In experiments on AgAlS2 (chalcopyrite, I-42d), the density is 3.94 g/cm³. According to DFT-r2SCAN, tetragonal AgAlS₂ in P4̄m2, tetragonal has a theoretical density of 3.90 g/cm^3, an energy relative to competing phases of 37 meV/atom and a crystal binding energy relative to isolated atoms of 3.97 eV per atom.
According to r2SCAN+rVV10, Sr2LaH7 in Immm has a theoretical density of 3.79 g/cm^3, an energy relative to competing phases of 42 meV/atom and a crystal binding energy relative to isolated atoms of 3.10 eV per atom.
At the DFT-r2SCAN level, hexagonal Li₂IrPd in P6̄m2, hexagonal shows a theoretical density of 9.70 g/cm^3, an energy relative to competing phases of 28 meV/atom and a crystal binding energy relative to isolated atoms of 3.91 eV per atom.
At the DFT-r2SCAN level, cubic Li₁₂SrHg in Fm3̄c, cubic shows a theoretical density of 1.92 g/cm^3, an energy relative to competing phases of 8 meV/atom, a crystal binding energy relative to isolated atoms of 1.59 eV per atom and an electronic density of states at the Fermi level N(EF) of 0.46 per eV per atom.
At the DFT-PBEsol level, monoclinic CaAcN₃ in Cm, monoclinic shows a theoretical density of 6.32 g/cm^3 and an electronic density of states at the Fermi level N(EF) of 0.39 per eV per atom.
At the DFT-r2SCAN level, tetragonal TaVOs in I4mm, tetragonal shows a theoretical density of 15.58 g/cm^3, a crystal binding energy relative to isolated atoms of 7.27 eV per atom and an electronic density of states at the Fermi level N(EF) of 0.62 per eV per atom.
According to DFT (LDA), NaCa2N in P63/mmc has a theoretical density of 1.97 g/cm^3 and an electronic density of states at the Fermi level N(EF) of 0.35 per eV per atom.
At the DFT-r2SCAN level, tetragonal Cu₂Th₅P₂O₈ in I4/mmm, tetragonal shows a theoretical density of 9.51 g/cm^3, a crystal binding energy relative to isolated atoms of 7.19 eV per atom and an electronic density of states at the Fermi level N(EF) of 0.006 per eV per atom.